DFT (r2SCAN) run on Cd5Cu (space group P4/mmm) finished: E_form = 0.1 eV/atom